Simulation summary

MoO2Cl + Cl⁻ channel of DEA to gaseous MoO2Cl2; ωB97M-V//ωB97X-D3(BJ) (remark: not checked against measurements); thermochemical threshold energy at 0 K: 0.52 eV
the gas-phase dissociative electron attachment e⁻ + GaH2(NMe3) → GaH(NMe3) + H⁻; PBE0-D3(BJ)//ωB97X-D3(BJ) (remark: not checked against measurements); thermochemical threshold energy at 0 K: 1.39 eV
gas-phase dissociative ionization e⁻ + MgCl(NMe2) → Mg(NMe2)⁺ + Cl + 2 e⁻; ωB97M-V//ωB97X-D3(BJ) (remark: not checked against measurements; a ground state's spin is unsure); thermochemical threshold energy at 0 K: 11.75 eV
gas-phase dissociative ionization e⁻ + TiCl3(SMe) → TiCl3 + SMe⁺ + 2 e⁻; ωB97M-V//ωB97X-D3(BJ) (remark: not checked against measurements; unsure, as CCSD(T) disagrees); thermochemical threshold energy at 0 K: 11.62 eV
Ir(NH2)⁺ + F + 2e⁻ channel in electron ionization of gaseous IrF(NH2); ωB97M-V//ωB97X-D3(BJ) (remark: not checked against measurements; a ground state's spin is unsure); thermochemical threshold energy at 0 K: 12.73 eV
gas-phase dissociative ionization e⁻ + Sn(allyl)Cl3 → Sn(allyl)Cl2 + Cl⁺ + 2 e⁻; B2GP-PLYP-D3(BJ)//ωB97X-D3(BJ) (remark: not checked against measurements); thermochemical threshold energy at 0 K: 16.42 eV
gas-phase ion-pair dissociation e⁻ + ScCl2(SH) → ScCl(SH)⁺ + Cl⁻ + e⁻; PBE0-D3(BJ)//ωB97X-D3(BJ) (remark: not checked against measurements); thermochemical threshold energy at 0 K: 8.48 eV
RuF2 + O⁻ channel of DEA to gaseous RuOF2; PBE0-D3(BJ)//ωB97X-D3(BJ) (remark: not checked against measurements); thermochemical threshold energy at 0 K: 2.55 eV
the gas-phase ion-pair formation e⁻ + CuCp(thf) → CuCp⁻ + THF⁺ + e⁻, thf: tetrahydrofuran; r2SCAN-D4//ωB97X-D3(BJ) (remark: not checked against measurements; a structure keeps a stray imaginary mode); thermochemical threshold energy at 0 K: 9.16 eV
gas-phase dissociative electron attachment e⁻ + n-C3F7OCF=CF2 → n-C3F7⁻ + CF2CFO, parent molecule: perfluoro(propyl vinyl ether); r2SCAN-D4//ωB97X-D3(BJ) (remark: not checked against measurements); thermochemical threshold energy at 0 K: 0.00 eV
the gas-phase dissociative ionization e⁻ + MoO(NH2) → Mo(NH2)⁺ + O + 2 e⁻; CCSD(T)//ωB97X-D3(BJ) (remark: not checked against measurements; some of this molecule's thresholds have a large triples correction); thermochemical threshold energy at 0 K: 13.40 eV
gas-phase ion-pair formation e⁻ + InH(NMe3) → InH⁻ + NMe3⁺ + e⁻; PBE0-D3(BJ)//ωB97X-D3(BJ) (remark: not checked against measurements); thermochemical threshold energy at 0 K: 7.72 eV
the gas-phase dissociative ionization e⁻ + NiCpH → NiH + Cp⁺ + 2 e⁻; r2SCAN-D4//ωB97X-D3(BJ) (remark: not checked against measurements); thermochemical threshold energy at 0 K: 11.28 eV
ion-pair process e⁻ + GeH2(NH3) → [GeH2]⁻ + [NH3]⁺ + e⁻ (gas phase); B2GP-PLYP-D3(BJ)//ωB97X-D3(BJ) (remark: not checked against measurements); thermochemical threshold energy at 0 K: 9.94 eV
gas-phase dissociative electron attachment e⁻ + BH(OEt) → B(OEt)⁻ (as loosely held pieces) + H; r2SCAN-D4//ωB97X-D3(BJ) (remark: not checked against measurements); thermochemical threshold energy at 0 K: 1.58 eV
the gas-phase ion-pair formation e⁻ + MgCl(OMe) → MgCl⁻ + OCH3⁺ (rearranged) + e⁻; r2SCAN-D4//ωB97X-D3(BJ) (remark: not checked against measurements); thermochemical threshold energy at 0 K: 9.81 eV